isolated Y atom on substrate-free 1H-MoSe2 single layer with two side-by-side through-thickness Se divacancies, where it lands, in a periodic sheet of 77 atoms by r²SCAN+rVV10 -> E_HOMO − E_vac (atom side) -4.66 eV, energy of the lowest unoccupied state referenced to the atom-side vacuum level -4.04 eV
one Pb atom on free-standing monolayer 1H-MoS2 with a 21.8° tilt boundary of pentagons and heptagons, with Mo-Mo bonds, where it lands, in a periodic sheet of 120 atoms by HSE06+rVV10 on r²SCAN+rVV10 geometries (remark: the cell has a second, opposite boundary) -> E_HOMO − E_vac (atom side) -5.56 eV, energy of the lowest unoccupied state referenced to the atom-side vacuum level -4.87 eV